clean Si(001)-(2×1) with rebonded SB steps, reaction NH3(g) → NH2* + H* (dissociative adsorption) at two neighbouring rebonded atoms at a step's foot (bare Si and bare Si), surface supercell of 4.73 nm²; HSE06-D3(BJ)//r²SCAN+rVV10 (remark: r2SCAN+rVV10 missed its lab check on barriers; its electronic state is in doubt; other bonds change too; the steps were kept buckled, though a level form with spins is lower in some methods); energy barrier measured from the adsorbed state: 0.78 eV; relative energy of the transition state (zero = separated reactants): -0.95 eV; reverse activation barrier Ea(rev): 1.53 eV
amorphous SiO2 with 4.1 OH/nm², reaction C6H4N3* + H2 → benzotriazole + H* at a full inhibitor layer of benzotriazole (bound by benzotriazole + OH* → C6H4N3* + H2O; 2.1 per nm²), supercell area of 1.45 nm²; HSE06-D3(BJ)//r²SCAN+rVV10 (remark: r2SCAN+rVV10 missed its lab check on layers' densities and losses; one patch of a glass that a learned potential made; the slab has a lower form); reaction barrier from the adsorbed state: 1.55 eV; ΔETS (vs. separated reactants): 1.46 eV; E(adsorbed products) − E(separated reactants): 0.05 eV; overall reaction energy, separated reactants to separated products: 0.94 eV; desorption energy E_des of the gas-phase product: 0.89 eV